At the HSE06 + SOC level, γ-MnP4 shows an intrinsic Seebeck coefficient at 900 K with DOS scattering of 553 μV K⁻¹.
At the HSE06 + SOC level, SrSnTe2 (space group P4/mmm, no. 123) shows an intrinsic Seebeck coefficient at room temperature with DOS scattering of 229 μV K⁻¹, an intrinsic Seebeck coefficient at 600 K with DOS scattering of 144 μV K⁻¹ and an intrinsic Seebeck coefficient at 900 K with DOS scattering of 82 μV K⁻¹.